Relaxed structures from a DFT study of Se on As's site at the Ga core of the Lomer edge dislocation in GaAs (F-43m)

They can include metastable forms and reference structures, such as a clean host or a free molecule. Learned potentials proposed many of the starting structures, and made any amorphous part.

The defect in the dipole's cell (As279Ga280Se, charge -1), relaxed in r2SCAN:
560
Lattice="19.9079 -20.1493 -2.0116 19.9108 20.1493 1.9971 0 0 16.0337" pbc="T T T"
Ga 19.95 -17.998 -0.009
As 22.046 -16.562 -0.01
As 18.086 -16.491 -0.006
Ga 24.439 -12.288 -0.01
Ga 20.454 -12.24 -0.007
Ga 16.549 -12.141 -0.01
Ga 12.633 -11.986 -0.005
As 26.512 -10.894 -0.012
As 18.536 -10.752 -0.007
As 22.465 -10.806 -0.007
As 10.615 -10.678 -0.002
As 14.636 -10.676 -0.008
Ga 8.613 -6.676 0.01
Ga 12.619 -6.676 0.009
Ga 16.515 -6.564 -0.002
Ga 20.385 -6.473 -0.007
Ga 24.398 -6.465 -0.009
Ga 28.488 -6.393 -0.01
Ga 32.563 -6.393 -0.011
As 10.616 -5.391 0.016
As 6.716 -5.222 0.005
As 14.516 -5.223 0.003
As 18.366 -5.035 -0.005
As 22.331 -5.024 -0.008
As 26.372 -4.977 -0.007
As 34.678 -4.976 -0.015
As 30.525 -4.876 -0.011
Ga 9.399 -1.235 -0.003
Ga 11.835 -1.236 -0.001
Ga 5.547 -0.816 0.001
Ga 15.685 -0.816 -0.002
Ga 1.535 -0.735 0.001
Ga 19.698 -0.736 -0.007
Ga 23.739 -0.695 -0.006
Ga 37.315 -0.694 -0.016
Ga 27.794 -0.627 -0.011
Ga 33.254 -0.627 -0.011
As 19.551 -19.397 1.995
Ga 18.307 -15.082 1.997
Ga 22.262 -15.14 1.994
As 20.341 -13.659 1.997
As 24.35 -13.742 1.993
As 16.477 -13.517 1.995
Ga 18.542 -9.36 1.998
Ga 22.472 -9.361 1.997
Ga 26.509 -9.404 1.993
Ga 10.615 -9.335 2.001
Ga 14.636 -9.336 2
As 8.602 -8.023 2.006
As 12.628 -8.023 2.004
As 16.585 -7.934 2
As 20.48 -7.898 1.997
As 24.477 -7.927 1.995
As 28.508 -7.89 1.993
Ga 10.616 -4.024 2.01
Ga 6.837 -3.854 2.007
Ga 14.396 -3.855 2.006
Ga 18.173 -3.62 2
Ga 22.143 -3.591 1.996
Ga 26.238 -3.517 1.997
Ga 34.812 -3.515 1.99
Ga 30.524 -3.373 1.993
As 8.79 -2.513 2
As 12.442 -2.514 2.001
As 5.113 -2.21 2.003
As 16.119 -2.21 2
As 20.056 -2.141 1.997
As 24.068 -2.115 1.999
As 36.983 -2.114 1.988
As 28.223 -2.01 1.994
As 32.825 -2.012 1.993
Ga 8.19 1.911 2.002
Ga 13.044 1.911 2
Ga 4.057 2.104 2.004
Ga 17.177 2.105 1.998
Ga 21.192 2.151 1.999
Ga 25.103 2.217 1.995
Ga 35.946 2.214 1.992
Ga 28.785 2.671 1.997
Ga 32.258 2.669 1.99
As 10.617 3.104 2
As 6.247 3.466 2.001
As 14.987 3.466 1.998
As 19.096 3.587 2
As 23.052 3.662 1.996
As 26.763 3.932 1.996
As 34.282 3.927 1.991
As 30.522 4.269 1.994
Ga 8.604 7.716 2.001
Ga 12.63 7.716 2.001
Ga 16.703 7.861 2
Ga 20.685 7.912 1.996
Ga 24.59 8.012 1.994
Ga 28.507 8.164 1.993
As 10.617 9.237 2.001
As 14.629 9.255 2.001
As 18.675 9.345 1.997
As 22.603 9.401 1.997
As 26.504 9.475 1.992
Ga 24.628 13.587 1.999
Ga 16.745 13.686 1.999
Ga 20.758 13.677 1.998
As 18.812 15.126 1.999
As 22.776 15.115 1.997
Ga 19.949 -17.997 3.999
As 22.046 -16.562 3.998
As 18.085 -16.488 4.002
Ga 24.439 -12.289 3.998
Ga 20.455 -12.241 4.002
Ga 16.552 -12.145 4.001
Ga 12.633 -11.984 4.004
As 26.513 -10.894 3.997
As 18.538 -10.753 4.001
As 22.466 -10.807 4.001
As 10.615 -10.677 4.005
As 14.641 -10.683 4.003
Ga 8.626 -6.673 4.006
Ga 12.606 -6.673 4.004
Ga 16.51 -6.561 4.003
Ga 20.384 -6.472 4.001
Ga 24.398 -6.465 3.999
Ga 28.488 -6.393 3.998
Ga 32.563 -6.393 3.997
As 10.615 -5.37 4.004
As 6.721 -5.223 4.005
As 14.51 -5.224 4.004
As 18.365 -5.035 4.002
As 22.331 -5.024 4
As 26.372 -4.977 4.001
As 34.677 -4.976 3.994
As 30.525 -4.876 3.997
Ga 9.399 -1.232 4.004
Ga 11.834 -1.233 4.005
Ga 5.548 -0.815 4.006
Ga 15.685 -0.815 4.003
Ga 1.535 -0.734 4.009
Ga 19.699 -0.735 4.001
Ga 23.739 -0.694 4.003
Ga 37.314 -0.694 3.993
Ga 27.794 -0.626 3.998
Ga 33.254 -0.627 3.998
As 7.749 0.53 4.005
As 13.483 0.529 4.004
As 3.676 0.702 4.008
As 17.557 0.702 4.001
As 21.591 0.752 4.004
As 25.61 0.844 3.999
As 35.44 0.84 3.997
As 29.277 1.336 4.001
As 31.767 1.334 3.995
Ga 10.617 4.633 4.005
Ga 6.41 4.909 4.006
Ga 14.824 4.909 4.003
Ga 18.879 5.01 4.004
Ga 22.832 5.071 3.999
Ga 26.673 5.303 4
Ga 34.374 5.298 3.995
Ga 30.525 5.568 3.997
As 8.585 6.21 4.005
As 12.648 6.21 4.004
As 16.791 6.407 4.005
As 20.798 6.493 4
As 24.661 6.637 3.999
As 28.515 6.834 3.998
As 32.535 6.833 3.997
Ga 10.617 10.744 4.005
Ga 14.633 10.745 4.005
Ga 18.669 10.79 4.002
Ga 22.599 10.793 4.002
Ga 26.505 10.814 4.001
As 16.664 12.224 4.003
As 24.557 12.218 4.001
As 12.634 12.259 4.005
As 20.66 12.253 4.002
Ga 22.97 16.53 4.002
Ga 19 16.559 4.003
As 21.087 18.009 4.002
As 19.552 -19.397 6.003
Ga 18.307 -15.081 6.008
Ga 22.262 -15.14 6.003
As 20.34 -13.659 6.006
As 24.349 -13.741 6.002
As 16.476 -13.517 6.008
Ga 18.542 -9.36 6.005
Ga 22.472 -9.361 6.005
Ga 26.509 -9.404 6.001
Ga 10.615 -9.335 6.008
Ga 14.636 -9.336 6.006
As 8.602 -8.023 6.005
As 12.628 -8.023 6.004
As 16.585 -7.934 6.005
As 20.481 -7.898 6.005
As 24.477 -7.927 6.004
As 28.508 -7.89 6.002
Ga 10.616 -4.024 5.998
Ga 6.837 -3.854 6.003
Ga 14.397 -3.855 6.002
Ga 18.173 -3.62 6.005
Ga 22.143 -3.591 6.004
Ga 26.238 -3.517 6.005
Ga 34.812 -3.516 5.998
Ga 30.524 -3.373 6.002
As 8.791 -2.513 6.009
As 12.442 -2.515 6.01
As 5.113 -2.21 6.01
As 16.119 -2.21 6.006
As 20.056 -2.141 6.005
As 24.068 -2.115 6.007
As 36.983 -2.114 5.997
As 28.223 -2.01 6.002
As 32.825 -2.012 6.001
Ga 8.19 1.912 6.009
Ga 13.044 1.911 6.008
Ga 4.056 2.105 6.012
Ga 17.177 2.105 6.005
Ga 21.193 2.152 6.007
Ga 25.104 2.219 6.003
Ga 35.945 2.215 6
Ga 28.785 2.673 6.005
Ga 32.258 2.67 5.998
As 10.617 3.104 6.009
As 6.246 3.466 6.012
As 14.987 3.466 6.008
As 19.096 3.587 6.009
As 23.053 3.664 6.004
As 26.763 3.934 6.004
As 34.282 3.928 5.999
As 30.522 4.271 6.002
Ga 8.604 7.716 6.009
Ga 12.63 7.716 6.009
Ga 16.702 7.861 6.008
Ga 20.684 7.912 6.005
Ga 24.587 8.008 6.005
Ga 28.508 8.166 6.002
As 10.617 9.237 6.009
As 14.629 9.255 6.01
As 18.674 9.345 6.005
As 22.602 9.399 6.005
As 26.499 9.469 6.003
Ga 24.633 13.59 6.004
Ga 16.745 13.686 6.007
Ga 20.758 13.678 6.006
As 18.812 15.126 6.007
As 22.777 15.115 6.004
Ga 19.95 -17.998 8.008
As 22.046 -16.562 8.007
As 18.086 -16.491 8.011
Ga 24.438 -12.288 8.006
Ga 20.454 -12.24 8.01
Ga 16.549 -12.141 8.013
Ga 12.633 -11.986 8.013
As 26.512 -10.894 8.005
As 18.536 -10.752 8.01
As 22.464 -10.806 8.009
As 10.615 -10.678 8.011
As 14.636 -10.676 8.014
Ga 8.612 -6.676 8.001
Ga 12.619 -6.676 7.999
Ga 16.515 -6.564 8.008
Ga 20.385 -6.473 8.009
Ga 24.398 -6.465 8.007
Ga 28.488 -6.393 8.006
Ga 32.563 -6.393 8.005
As 10.615 -5.392 7.992
As 6.715 -5.222 8.006
As 14.516 -5.223 8.004
As 18.367 -5.035 8.009
As 22.331 -5.024 8.008
As 26.372 -4.977 8.01
As 34.678 -4.976 8.002
As 30.525 -4.876 8.006
Ga 9.398 -1.235 8.011
Ga 11.835 -1.236 8.012
Ga 5.547 -0.816 8.012
Ga 15.685 -0.816 8.008
Ga 1.535 -0.735 8.016
Ga 19.698 -0.735 8.009
Ga 23.739 -0.695 8.011
Ga 37.315 -0.694 8.001
Ga 27.794 -0.626 8.006
Ga 33.254 -0.627 8.006
As 7.75 0.528 8.016
As 13.483 0.528 8.015
As 3.676 0.702 8.017
As 17.556 0.702 8.01
As 21.591 0.752 8.011
As 25.61 0.843 8.007
As 35.441 0.84 8.004
As 29.277 1.336 8.009
As 31.768 1.333 8.002
Ga 10.617 4.634 8.012
Ga 6.409 4.912 8.014
Ga 14.825 4.912 8.011
Ga 18.88 5.01 8.013
Ga 22.832 5.071 8.01
Ga 26.673 5.304 8.009
Ga 34.374 5.299 8.004
Ga 30.525 5.568 8.007
As 8.585 6.21 8.014
As 12.648 6.211 8.013
As 16.792 6.408 8.013
As 20.798 6.493 8.009
As 24.661 6.637 8.011
As 28.515 6.835 8.007
As 32.535 6.833 8.005
Ga 10.617 10.744 8.013
Ga 14.633 10.745 8.014
Ga 18.669 10.79 8.01
Ga 22.599 10.793 8.009
Ga 26.505 10.814 8.006
As 16.664 12.224 8.011
As 24.557 12.218 8.006
As 12.634 12.259 8.013
As 20.66 12.253 8.009
Ga 22.97 16.53 8.007
Ga 19 16.559 8.011
As 21.087 18.009 8.01
Ga 10.616 -3.979 9.917
As 19.552 -19.398 10.012
Ga 18.308 -15.083 10.015
Ga 22.262 -15.14 10.011
As 20.341 -13.659 10.014
As 24.349 -13.741 10.01
As 16.477 -13.519 10.014
Ga 10.615 -9.35 10.02
Ga 18.541 -9.36 10.014
Ga 22.471 -9.361 10.014
Ga 26.508 -9.404 10.01
Ga 14.635 -9.334 10.02
As 8.615 -8.017 10.009
As 12.615 -8.017 10.007
As 16.583 -7.931 10.014
As 20.479 -7.898 10.014
As 24.476 -7.927 10.012
As 28.507 -7.89 10.01
Ga 6.824 -3.86 10.002
Ga 14.409 -3.861 10.001
Ga 18.175 -3.621 10.013
Ga 22.143 -3.591 10.012
Ga 26.238 -3.517 10.014
Ga 34.812 -3.516 10.007
Ga 30.524 -3.373 10.01
As 8.775 -2.512 10.029
As 12.457 -2.513 10.03
As 5.11 -2.207 10.018
As 16.122 -2.208 10.015
As 20.056 -2.141 10.013
As 24.067 -2.116 10.015
As 36.984 -2.115 10.005
As 28.222 -2.01 10.01
As 32.825 -2.012 10.01
Ga 8.189 1.916 10.017
Ga 13.044 1.915 10.015
Ga 4.057 2.104 10.02
Ga 17.177 2.105 10.014
Ga 21.192 2.151 10.016
Ga 25.103 2.217 10.011
Ga 35.946 2.214 10.009
Ga 28.785 2.671 10.014
Ga 32.258 2.669 10.007
As 10.617 3.106 10.018
As 6.246 3.468 10.019
As 14.988 3.468 10.016
As 19.096 3.587 10.017
As 23.052 3.662 10.013
As 26.763 3.933 10.012
As 34.282 3.927 10.007
As 30.522 4.269 10.01
Ga 8.604 7.717 10.017
Ga 12.63 7.717 10.017
Ga 16.703 7.862 10.017
Ga 20.686 7.912 10.014
Ga 24.59 8.012 10.016
Ga 28.507 8.164 10.012
As 10.617 9.237 10.017
As 14.629 9.256 10.018
As 18.675 9.345 10.014
As 22.603 9.401 10.014
As 26.504 9.475 10.015
Ga 24.628 13.587 10.009
Ga 16.745 13.686 10.016
Ga 20.757 13.677 10.013
As 18.811 15.126 10.015
As 22.775 15.115 10.011
Ga 19.95 -17.998 12.016
As 22.046 -16.562 12.015
As 18.086 -16.491 12.019
Ga 24.439 -12.288 12.015
Ga 20.455 -12.241 12.018
Ga 16.553 -12.145 12.018
Ga 12.635 -11.992 12.021
As 26.512 -10.894 12.014
As 18.537 -10.753 12.018
As 22.465 -10.806 12.018
As 10.615 -10.687 12.021
As 14.638 -10.682 12.02
Ga 8.557 -6.712 12.022
Ga 12.674 -6.712 12.021
Ga 16.511 -6.567 12.02
Ga 20.381 -6.474 12.018
Ga 24.396 -6.465 12.016
Ga 28.487 -6.393 12.015
Ga 32.563 -6.393 12.014
Se 10.616 -5.363 12.021
As 6.716 -5.202 12.022
As 14.516 -5.204 12.02
As 18.36 -5.034 12.019
As 22.327 -5.024 12.016
As 26.371 -4.978 12.018
As 34.679 -4.976 12.01
As 30.525 -4.877 12.014
Ga 9.4 -1.223 12.021
Ga 11.832 -1.224 12.023
Ga 5.547 -0.816 12.023
Ga 15.686 -0.816 12.02
Ga 1.535 -0.735 12.025
Ga 19.698 -0.736 12.018
Ga 23.739 -0.695 12.019
Ga 37.315 -0.694 12.009
Ga 27.793 -0.627 12.014
Ga 33.254 -0.627 12.014
As 7.747 0.533 12.022
As 13.486 0.533 12.021
As 3.676 0.702 12.025
As 17.556 0.702 12.018
As 21.591 0.751 12.02
As 25.61 0.843 12.015
As 35.441 0.84 12.013
As 29.277 1.335 12.017
As 31.768 1.333 12.011
Ga 10.617 4.635 12.022
Ga 6.409 4.912 12.023
Ga 14.825 4.912 12.02
Ga 18.879 5.01 12.021
Ga 22.831 5.07 12.017
Ga 26.672 5.301 12.017
Ga 34.375 5.296 12.012
Ga 30.525 5.565 12.015
As 8.585 6.211 12.022
As 12.648 6.211 12.021
As 16.792 6.408 12.021
As 20.798 6.493 12.018
As 24.66 6.635 12.018
As 28.515 6.831 12.014
As 32.535 6.829 12.013
Ga 10.617 10.744 12.022
Ga 14.634 10.745 12.022
Ga 18.67 10.79 12.019
Ga 22.6 10.792 12.018
Ga 26.506 10.817 12.021
As 16.665 12.224 12.02
As 24.558 12.22 12.015
As 12.634 12.259 12.022
As 20.662 12.253 12.018
Ga 22.968 16.528 12.015
Ga 19 16.559 12.019
As 21.087 18.009 12.018
As 19.552 -19.398 14.02
Ga 18.308 -15.083 14.023
Ga 22.262 -15.14 14.019
As 20.341 -13.659 14.023
As 24.349 -13.741 14.019
As 16.477 -13.519 14.022
Ga 18.542 -9.36 14.022
Ga 22.471 -9.361 14.022
Ga 26.508 -9.404 14.018
Ga 10.615 -9.35 14.022
Ga 14.635 -9.334 14.02
As 8.615 -8.017 14.036
As 12.616 -8.017 14.034
As 16.583 -7.931 14.025
As 20.479 -7.898 14.022
As 24.476 -7.927 14.021
As 28.507 -7.89 14.019
Ga 6.824 -3.859 14.042
Ga 14.408 -3.86 14.04
Ga 18.174 -3.621 14.025
Ga 22.143 -3.592 14.021
Ga 26.238 -3.517 14.022
Ga 34.813 -3.516 14.015
Ga 30.524 -3.373 14.018
As 8.776 -2.512 14.014
As 12.457 -2.513 14.015
As 5.11 -2.207 14.029
As 16.122 -2.207 14.025
As 20.056 -2.141 14.022
As 24.067 -2.116 14.024
As 36.984 -2.115 14.013
As 28.222 -2.011 14.019
As 32.825 -2.012 14.018
Ga 8.189 1.916 14.028
Ga 13.044 1.916 14.026
Ga 4.057 2.104 14.029
Ga 17.177 2.105 14.023
Ga 21.192 2.151 14.024
Ga 25.103 2.217 14.02
Ga 35.946 2.213 14.017
Ga 28.785 2.67 14.022
Ga 32.258 2.668 14.015
As 10.617 3.106 14.026
As 6.245 3.468 14.027
As 14.988 3.468 14.024
As 19.096 3.587 14.025
As 23.052 3.662 14.021
As 26.763 3.932 14.021
As 34.282 3.926 14.016
As 30.522 4.268 14.019
Ga 8.604 7.716 14.026
Ga 12.63 7.717 14.026
Ga 16.703 7.861 14.025
Ga 20.685 7.912 14.022
Ga 24.587 8.008 14.022
Ga 28.505 8.158 14.019
As 10.617 9.237 14.026
As 14.629 9.256 14.027
As 18.675 9.345 14.022
As 22.603 9.4 14.022
As 26.502 9.469 14.02
Ga 24.632 13.583 14.021
Ga 16.747 13.686 14.024
Ga 20.761 13.677 14.023
As 18.815 15.126 14.024
As 22.782 15.116 14.021
Ga 10.616 -3.981 14.123
As 7.75 0.528 16.028
As 13.483 0.528 16.027
As 3.676 0.702 16.034
As 17.557 0.702 16.027
As 21.591 0.751 16.028
As 25.61 0.843 16.024
As 35.441 0.84 16.021
As 29.277 1.335 16.026
As 31.768 1.333 16.02
Ga 10.617 4.634 16.031
Ga 6.409 4.912 16.032
Ga 14.825 4.912 16.029
Ga 18.879 5.009 16.029
Ga 22.831 5.069 16.025
Ga 26.672 5.301 16.026
Ga 34.375 5.296 16.02
Ga 30.524 5.565 16.023
As 8.585 6.21 16.03
As 12.648 6.211 16.03
As 16.792 6.408 16.03
As 20.798 6.493 16.026
As 24.66 6.635 16.026
As 28.515 6.831 16.025
As 32.535 6.829 16.023
Ga 10.617 10.744 16.03
Ga 14.634 10.745 16.031
Ga 18.67 10.79 16.027
Ga 22.6 10.792 16.026
Ga 26.506 10.817 16.02
As 16.665 12.224 16.028
As 24.558 12.22 16.026
As 12.634 12.259 16.03
As 20.662 12.253 16.027
Ga 22.969 16.528 16.027
Ga 19 16.559 16.028
As 21.087 18.009 16.027
